DFT results

Ga2ZnIr2RuGe2 (space group #52)
functional: DFT (r2SCAN)
average volume per atom: 15.0 Å³ per atom